Computed values

r2SCAN+rVV10 predicts that LiUI6 (#162) has a conduction-band effective mass of 6.00 m₀.